Calculated properties

r2SCAN+rVV10 gives indium(I) fluoride (InF) (space group P4/nmm) an interband ε2 (3 eV) of 10 and an interband ε2 (5 eV) of 5.8.
r²SCAN gives SnTi4C2Te (space group P-6m2) an interband ε2 (3 eV) of 13 and an interband ε2 (5 eV) of 14.
r2SCAN+rVV10 gives Na2CsTe2 (space group P2_1/m) an interband ε2 (3 eV) of 2.2 and an interband ε2 (5 eV) of 6.5.
r²SCAN gives Sc6As5Te (space group C2/m) an interband ε2 (0.5 eV) of 0.51, an interband ε2 (0.75 eV) of 1.5, an interband ε2 (1 eV) of 4.1, an interband ε2 (1.25 eV) of 8.2, an interband ε2 (1.5 eV) of 9.7 and an interband ε2 (2 eV) of 11.
r²SCAN gives Mg4InGa (space group C2/m) an interband ε2 (3 eV) of 5.9 and an interband ε2 (5 eV) of 1.0.
r²SCAN gives zirconium sulfocarbide MAX phase an interband ε2 (0.5 eV) of 45, an interband ε2 (0.75 eV) of 41, an interband ε2 (1 eV) of 36, an interband ε2 (1.25 eV) of 30, an interband ε2 (1.5 eV) of 20 and an interband ε2 (2 eV) of 11.
r²SCAN gives In2Ti5Sb (space group I4/mmm) an interband ε2 (0.5 eV) of 58, an interband ε2 (0.75 eV) of 48, an interband ε2 (1 eV) of 42, an interband ε2 (1.25 eV) of 30, an interband ε2 (1.5 eV) of 25 and an interband ε2 (2 eV) of 22.
r²SCAN gives TiCoPt2 (space group I4/mmm) an interband ε2 (3 eV) of 27 and an interband ε2 (5 eV) of 8.4.
r²SCAN predicts that Zn3CoNb2 (space group P6_3/mmc) has an interband ε2 (0.5 eV) of 72, an interband ε2 (0.75 eV) of 52, an interband ε2 (1 eV) of 43, an interband ε2 (1.25 eV) of 36, an interband ε2 (1.5 eV) of 30 and an interband ε2 (2 eV) of 23.
r²SCAN gives Y2Zn2Ga3 (space group Cmcm) an interband ε2 (0.5 eV) of 24, an interband ε2 (0.75 eV) of 25, an interband ε2 (1 eV) of 35, an interband ε2 (1.25 eV) of 31, an interband ε2 (1.5 eV) of 23 and an interband ε2 (2 eV) of 26.
r²SCAN gives Mn2CaSi2C (space group P4/mmm) an interband ε2 (0.5 eV) of 25, an interband ε2 (0.75 eV) of 40, an interband ε2 (1 eV) of 44, an interband ε2 (1.25 eV) of 32, an interband ε2 (1.5 eV) of 25 and an interband ε2 (2 eV) of 21.
r²SCAN predicts that Sn4Zn3PdSr2 (space group P-4m2) has an interband ε2 (3 eV) of 14 and an interband ε2 (5 eV) of 6.3.
r²SCAN gives In2Ag4Ba3 (space group C2/m) an interband ε2 (0.5 eV) of 72, an interband ε2 (0.75 eV) of 47, an interband ε2 (1 eV) of 32, an interband ε2 (1.25 eV) of 26, an interband ε2 (1.5 eV) of 17 and an interband ε2 (2 eV) of 11.
r²SCAN gives RuNi3Si4 (space group Pm) an interband ε2 (3 eV) of 14 and an interband ε2 (5 eV) of 14.
r²SCAN gives PdRh2YB (space group P4/mmm) an interband ε2 (3 eV) of 14 and an interband ε2 (5 eV) of 8.0.
r²SCAN predicts that Ga6NiBa (space group P4/mmm) has an interband ε2 (3 eV) of 23 and an interband ε2 (5 eV) of 7.0.